Calculated properties

## Zr2Sn3S5Se5 in Cm, sheet, 1 layer
rVV10 results
ionization energy: 6.11 eV

## HfSSe in Cm, atomically thin sheet, 1 ML
HSE06+D3 results
ionization energy: 6.40 eV

## Na₂UO₃(0 1 0) surface in C2/m, 5.1 Å slab
HSE results
ionization energy: 2.63 eV

## Zr₃S₅Te in P31m, atomically thin sheet, 2-layer stack
DFT-LDA results
ionization energy: 6.10 eV

## vacancy-ordered double perovskite Rb2PdBr6 in Fm-3m, (110) surface, 14.6 Å film
HSE results
ionization energy: 7.21 eV

## K2CdSiTe4 in I-42m, (100) surface, 12.7 Å film
revTPSS results
ionization energy: 5.33 eV

## aluminium selenide (Al₂Se₃), slab model of the (110) surface, thickness ≈ 7 Å, S substituted for the outermost Se
HSEsol results
ionization energy: 7.12 eV

## YGaF₆(0 0 1) surface in Fm-3m, 12.2 Å slab
BLYP results
ionization energy: 8.07 eV